crystal; case; method; result
OH adsorbed on bare Si(100), with buckled dimers (p(2×2)); coverage 0.85 per nm², intact; r2SCAN+rVV10; "net Bader charge on the adsorbate -0.83 e; vacuum level shift on adsorption -0.15 eV; magnitude of the adsorbate's Hirshfeld spin moment 0.00 μB"
atomic H coadsorbed with 8.0 preadsorbed Cl atoms per nm² on Mo(110); supercell area of 1.12 nm²; rev-vdW-DF2; "net Bader charge on the adsorbate -0.41 e; work function change on adsorption 0.07 eV; highest harmonic wavenumber of the adsorbate 1277 cm-1"